Computed values

With HSE, we obtain for K4CuNi3F12 [Im-3m] a calculated band gap of 4.15 eV.